DFT results

We ran PET-OMAD-S (machine-learned potential) on ordered Ta1.5Nb0.5O5 (Pm) (+4.5% (100) biaxial strain, out-of-plane dimension fixed) and found that its strain energy is 85.47 meV atom⁻¹ and its mean in-plane stress (negative in compression) is 19.93 GPa. When NbRuB (P-62m) (-1.5% [11-20] uniaxial strain) is calculated with PBE (remark: doubtful), the strain energy is 3.036 meV atom⁻¹. When ordered In0.5Al0.125Ga0.375P0.75As0.25 (Pm) ((001)-plane biaxial strain: -0.8%) is calculated with SevenNet-l3i5 (machine-learned potential), the strain energy is 1.206 meV atom⁻¹ and the mean in-plane stress (negative in compression) is -0.995 GPa. When marcasite ferrous disulfide (Pnnm) (+2% (001) biaxial strain, out-of-plane dimension fixed) is calculated with PBE, the strain energy is 11.77 meV atom⁻¹ and the mean in-plane stress (negative in compression) is 6.816 GPa. We ran PBE on lanthanum lutetium oxide (P3m1) (+1.5% (0001) biaxial strain, out-of-plane dimension fixed) and found that its strain energy is 6.362 meV atom⁻¹ and its mean in-plane stress (negative in compression) is 4.789 GPa. When Co2WMoO8 (P2) (-3.6% uniaxial strain along [100], other dimensions held) is calculated with PET-OMat-S (machine-learned potential), the strain energy is 9.535 meV atom⁻¹ and the σ (uniaxial, tension positive) is -7.687 GPa. We ran PBEsol on HfZrNb2O8 (Pm) (+0.75% uniaxial strain along [001]) and found that its strain energy is 0.226 meV atom⁻¹ and its σ (uniaxial, tension positive) is 1.219 GPa. We ran PBEsol on ordered Hf0.5Ti0.5Ge (Pmma) ((001)-plane biaxial strain: +3.6%) (remark: doubtful) and found that its strain energy is 24.86 meV atom⁻¹.